Simulation summary

crystal	case	functional	remark	result
one He atom on free-standing monolayer 1H-WSe2 with one Se vacancy in the upper face	-	transition-state theory on HSE06-D3(BJ) on r²SCAN+rVV10 geometries	not checked against measurements; rough, by a factor of ten or more; no tunnelling	common logarithm of the passage rate in s⁻¹ through one opening from gas at 1 bar and 25 °C -81.2; common logarithm of the passage rate in s⁻¹ through one opening from gas at 1 bar and 400 °C -32.3
isolated C atom on unsupported monolayer MoS2 (1H phase) with one upper-surface S vacancy	-	transition-state theory on RPBE-D3(0) on r²SCAN+rVV10 geometries	not checked against measurements; bonds of the sheet break open; new bonds form within the sheet; a lower site may be missing; only between two bound sites, not for getting free; rough, by a factor of ten or more; no tunnelling	base-10 log of the rate constant for penetrating the sheet in s⁻¹, from the site reached on landing from above, at 25 °C -60.7; base-10 log of the rate constant for penetrating the sheet in s⁻¹, from the site reached on landing from above, at 400 °C -19.6
one S atom on free-standing monolayer 1H-WSe2 with two Se vacancies, one in each face and as close as they can be	-	transition-state theory on HSE06-D3(BJ) on r²SCAN+rVV10 geometries	not checked against measurements; bonds of the sheet break open; only between two bound sites, not for getting free; assumes that the spin changes freely; leaving the opening costs more; rough, by a factor of ten or more; no tunnelling	log₁₀ of the rate in s⁻¹ of crossing the membrane's permeation barrier from the landing site (T = 25 °C) -20.7; log₁₀ of the rate in s⁻¹ of crossing the membrane's permeation barrier from the landing site (T = 400 °C) -2.1
one Cl guest atom on free-standing monolayer h-BN containing a four-atom pore (one N site and its three neighbours) whose 6 rim atoms each bear one H	-	transition-state theory on RPBE-D3(0) on r²SCAN+rVV10 geometries	not checked against measurements; the atom probably desorbs more easily than it passes; rough, by a factor of ten or more; no tunnelling	log₁₀ of the rate in s⁻¹ of crossing the membrane's permeation barrier from the landing site (T = 25 °C) -9.6; log₁₀ of the rate in s⁻¹ of crossing the membrane's permeation barrier from the landing site (T = 400 °C) 2.2
one O atom on free-standing monolayer h-BN with a 21.8° tilt grain boundary of pentagons and heptagons containing B–B bonds	relaxed defect has inequivalent sides, one taken as the top	transition-state theory on rev-vdW-DF2 on r²SCAN+rVV10 geometries	not checked against measurements; bonds of the sheet break open; only between two bound sites, not for getting free; leaving the opening costs more; rough, by a factor of ten or more; no tunnelling	base-10 log of the rate constant for penetrating the sheet in s⁻¹, from the site reached on landing from above, at 25 °C -24.3; base-10 log of the rate constant for penetrating the sheet in s⁻¹, from the site reached on landing from above, at 400 °C -3.5
single H atom on freestanding 1L h-BN with one V_N defect	relaxed defect has inequivalent sides, one taken as the top	transition-state theory on r²SCAN+rVV10	not checked against measurements; only between two bound sites, not for getting free; leaving the opening costs more; rough, by a factor of ten or more; no tunnelling	base-10 log of the rate constant for penetrating the sheet in s⁻¹, from the site reached on landing from above, at 25 °C -19.8; log10 of the prefactor for crossing the barrier through the sheet in s⁻¹ (from where it lands from above, 25 °C) 12.7; base-10 log of the rate constant for penetrating the sheet in s⁻¹, from the site reached on landing from above, at 400 °C -1.4; log10 of the prefactor for crossing the barrier through the sheet in s⁻¹ (from where it lands from above, 400 °C) 13.0
one Si atom on free-standing monolayer h-BN with a 21.8° tilt grain boundary of pentagons and heptagons containing B–B bonds	relaxed defect has inequivalent sides, one taken as the top	transition-state theory on RPBE-D3(0) on r²SCAN+rVV10 geometries	not checked against measurements; bonds of the sheet break open; the atom probably desorbs more easily than it passes; rough, by a factor of ten or more; no tunnelling	base-10 log of the rate constant for penetrating the sheet in s⁻¹, from the site reached on landing from above, at 25 °C -23.1; base-10 log of the rate constant for penetrating the sheet in s⁻¹, from the site reached on landing from above, at 400 °C -3.4
one Se atom on free-standing graphene with a trivacancy	-	transition-state theory on RPBE-D3(0) on r²SCAN+rVV10 geometries	not checked against measurements; bonds of the sheet break open; only between two bound sites, not for getting free; assumes that the spin changes freely; rough, by a factor of ten or more; no tunnelling	log₁₀ of the rate in s⁻¹ of crossing the membrane's permeation barrier from the landing site (T = 25 °C) -12.3; log₁₀ of the rate in s⁻¹ of crossing the membrane's permeation barrier from the landing site (T = 400 °C) 1.6
single Se atom interacting with a perfect free-standing monolayer of 1H-WS2	-	transition-state theory on HSE06-D3(BJ) on r²SCAN+rVV10 geometries	not checked against measurements; bonds of the sheet break open; new bonds form within the sheet; the atom probably desorbs more easily than it passes; rough, by a factor of ten or more; no tunnelling	log₁₀ of the rate in s⁻¹ of crossing the membrane's permeation barrier from the landing site (T = 25 °C) -111.5; log₁₀ of the rate in s⁻¹ of crossing the membrane's permeation barrier from the landing site (T = 400 °C) -42.9